Simulation summary

Task: estimate the PBE result for monoclinic Ga₃AlN₄ (gallium aluminum nitride) (#8).
Answer: d_min(N–first shell) 1.904 Å and first-shell N bond distance (max.) 1.989 Å

Q: What does PBEsol give for In2GaAl3N6 (Cm)?
A: The d_min(N–first shell) is 1.882 Å and the first-shell N bond distance (max.) is 2.160 Å.

Task: estimate the r2SCAN result for monoclinic Ca₄GeN₄ (#14).
Answer: d_min(N–first shell) 1.883 Å and first-shell N bond distance (max.) 1.946 Å

Task: estimate the PBEsol result for monoclinic TlInN₂ (thallium indium nitride) (#8).
Answer: d_min(N–first shell) 2.147 Å and first-shell N bond distance (max.) 2.245 Å

Task: estimate the r2SCAN result for Hf2Ti3N5 (C2/m).
Answer: d_min(N–first shell) 2.124 Å and first-shell N bond distance (max.) 2.225 Å

Task: estimate the PBE result for Hf2TiCrN4 (P2/m).
Answer: d_min(N–first shell) 2.150 Å and first-shell N bond distance (max.) 2.234 Å

Q: What does PBE give for YGaAlN3 (P21)?
A: The d_min(N–first shell) is 1.889 Å and the first-shell N bond distance (max.) is 2.026 Å.

Q: What does PBE give for Zn2HfSnN4 (Pc)?
A: The d_min(N–first shell) is 2.057 Å and the first-shell N bond distance (max.) is 2.105 Å.

Task: estimate the PBE result for Sc2InAlN4 (P2/m).
Answer: d_min(N–first shell) 2.144 Å and first-shell N bond distance (max.) 2.318 Å

Q: What does r2SCAN give for HfZr2TiN4 (P2/m)?
A: The d_min(N–first shell) is 2.199 Å and the first-shell N bond distance (max.) is 2.295 Å.

Q: What does PBE give for GaIn3N4 (Pm)?
A: The d_min(N–first shell) is 1.971 Å and the first-shell N bond distance (max.) is 2.227 Å.

Task: estimate the PBE result for Ga4Al4N7As (Pm).
Answer: d_min(N–first shell) 1.865 Å and first-shell N bond distance (max.) 2.030 Å

Q: What does PBEsol give for HfZrTi2N4 (Cm)?
A: The d_min(N–first shell) is 2.112 Å and the first-shell N bond distance (max.) is 2.273 Å.

Task: estimate the PBE result for monoclinic MnSnN₂ (manganese tin nitride) (#12).
Answer: d_min(N–first shell) 2.245 Å and first-shell N bond distance (max.) 2.329 Å

Task: estimate the LDA result for monoclinic AlB₅N₆ (#8).
Answer: d_min(N–first shell) 1.489 Å and first-shell N bond distance (max.) 1.816 Å

Q: What does PBE give for monoclinic Ti₅HfC₃N₃ (#6)?
A: The d_min(N–first shell) is 2.121 Å and the first-shell N bond distance (max.) is 2.233 Å.